Computed values

rev-vdW-DF2 run on cyclo[CH(SiI)CHCHCHCH] on the Mo/Si-terminated tetragonal MoSi2(110) surface (remark: some starts fell apart, so it may be short-lived) finished: q_Bader(ads) = -1.59 e, Δφ on adsorption at 1.25 nm² per adsorbate = -0.28 eV, ω_max of the adsorbate (harmonic) = 3088 cm-1
LAK on r2SCAN geometries run on In2O3 (amorphous), O atom (bonded to 3 In; 3.45 Å from the defect) at an O vacancy (charge +2; the missing O was bonded to 4 In; nearest metals In at 2.1 Å, In at 2.1 Å, In at 2.6 Å, In at 3.0 Å and In at 3.5 Å) (remark: such values missed their lab check; a learned potential made the glass) finished: ¹⁷O QCC (C_Q) = 5.08 MHz
rev-vdW-DF2 run on bare WC(0001), ending in W, ordered monolayer of the carboxylic acid C11H5F17O2 (R-COOH → RCOO* + ½ H2, R = 1H,1H,2H,2H-perfluorodecyl), 2.28 molecules per nm², 1 per cell (remark: this kind of calculation missed its lab check; a carboxylate has bent over, and binds through its carbon too) finished: d_SAM (top uncoated-surface atom to top adsorbate atom, excl. H) = 10.1 angstrom
rev-vdW-DF2 run on clean TiO2 anatase (101), ordered monolayer of the alcohol C10H5F17O (R-OH → RO* + H*, R = 1H,1H,2H,2H-perfluorodecyl, H* on a surface anion) (remark: this kind of calculation missed its lab check; at one density or more, protons moved, so the layer isn't quite the equation's product) finished: packing density with the lowest energy per molecule among 2.07, 2.58 and 3.45 = 2.58 molecules/nm²